DFT results

A neutral vacancy on the N sublattice (site 1 of 7) in monoclinic Al8N7P (Cm, No. 8) (32-atom cell, from the pure elements) was studied in DFT (LDA) (remark: doubtful: it includes the strain energy of another functional's geometry), where its formation energy equals 5.73 eV.
A vanadium dopant on a Ta site in A15 Ta3Au (1 in 24) was studied in DFT-r2SCAN, where its substitution energy equals -0.17 eV.
tetragonal Mg3Zn2Sn(110) (P4/mmm, No. 123) (11.7 Å film) was studied in DFT-PBEsol, where its density of states within about 0.2 eV of the Fermi level equals 0.384 states/eV per atom.
An ultrathin sheet of monoclinic MnCoO4 (C2/m, No. 12) (3 layers) was studied in HSE06+D3(BJ), where its largest spin moment on one atom equals 2.803 μB.
Within optB88-vdW, the (110) surface of Ta5Cu (C2/m) (12.8 Å film) is found to have a density of states within about 0.2 eV of the Fermi level of 0.946 states/eV per atom.
monoclinic Zr4ZnIn(110) (C2/m, No. 12) (14.5 Å film) was studied in HISS (remark: doubtful: it includes the strain energy of another functional's geometry), where its surface energy equals 1.67 J/m2.
A neutral vacancy on the Mg sublattice (site 2 of 7) in orthorhombic Mg14NiSn (Amm2, No. 38) (32-atom cell) was studied in BLYP, where its density of states within about 0.4 eV of the Fermi level equals 0.408 states/eV per atom.
A sheet of CaBi2S4 was studied in HISS, where its electron affinity equals 4.77 eV.
triclinic ScSeS (P-1, No. 2) was studied in HSE12, where its calculated band gap equals 2.36 eV.
Within DFT-PBEsol, neutral Co on the Y site in tetragonal YCoGe (P4/nmm, No. 129) (24-atom cell) is found to have a density of states within about 0.4 eV of the Fermi level of 0.885 states/eV per atom, a spin polarisation near the Fermi level of -11.79 %, a net spin moment of the cell of 0.156 μB and a largest spin moment on one atom of 1.340 μB.
monoclinic Al6PAs5(100) (C2, No. 5) (12.0 Å film) was studied in MACE-MPA-0 (machine-learned potential), where its surface energy equals 0.64 J/m2.
Br substituting for Se in Hf4AlC2Se (P-6m2) (1 in 4) was studied in DFT-PBEsol, where its density of states within about 0.4 eV of the Fermi level equals 0.254 states/eV per atom.
Within DFT-r2SCAN, a Be dopant on a Mg site in AlB2-type magnesium diboride (P6/mmm, No. 191) (1 in 24) is found to have a density of states within about 0.4 eV of the Fermi level of 0.204 states/eV per atom.
Within DFT-HSE06, the (311) facet of cubic calcium fluoride (CaF2) (Fm-3m, No. 225) (6.5 Å film) is found to have a surface energy of 0.88 J/m2. Experiment gives CaF2 (Fm-3m) a surface energy of 0.45 J/m² (298 K).
A Lu dopant on an Ag site in chalcopyrite silver aluminium sulfide (1 in 8) was studied in HSEsol (remark: doubtful), where its net spin moment of the cell equals 0.753 μB and its largest spin moment on one atom equals 0.135 μB.
orthorhombic TiAuAl (Cmcm, No. 63) was studied in SG4 (remark: doubtful: the average over energy may be far from the value at the Fermi level itself, and can even change the other way), where its density of states within about 0.4 eV of the Fermi level equals 0.835 states/eV per atom.
Within DFT-HSE06, tetragonal CaScAu4 (P4/mmm, No. 123) is found to have a density of states within about 0.2 eV of the Fermi level of 0.391 states/eV per atom.
A neutral Ti interstitial in tetragonal Ti8CO4 (P-4m2, No. 115) (26-atom cell) was studied in GFN1-xTB (tight binding), where its density of states within about 0.4 eV of the Fermi level equals 2.054 states/eV per atom.
Within DFT-PBEsol, a Ba dopant on a La site in cubic CaLaPdCu (F-43m, No. 216) (1 in 8) (remark: doubtful) is found to have a substitution energy of 0.65 eV.
Within DFT-r2SCAN, Ca4Ru4B3C (I4mm) is found to have a density of 4.019 g/cm³, a mean distance to the nearest neighbour of 2.352 Å, a lattice constant a of 5.598 Å, a lattice constant c of 16.06 Å, a mean distance from B to its 4 nearest neighbours of 2.102 Å and a mean distance from C to its 4 nearest neighbours of 2.019 Å.
Within r2SCAN+rVV10, an In dopant on a Bi site in trigonal Sr3Pd4Bi2Sb2 (P-3m1, No. 164) (1 in 8) is found to have a density of states within about 0.4 eV of the Fermi level of 0.326 states/eV per atom.
Within vdW-DF-C09, orthorhombic SrAgAl2Si (Imm2, No. 44) is found to have a calculated band gap of 0.00 eV.
An ultrathin sheet of rhombohedral Bi3S4 (R-3m, No. 166) (2 layers) was studied in OFR2, where its density of states within about 0.2 eV of the Fermi level equals 0.324 states/eV per atom.
Within HSE06+D3, an ultrathin sheet of monoclinic SnZnS2 (Cm, No. 8) (3 layers) (remark: doubtful) is found to have an ionization potential of 6.34 eV.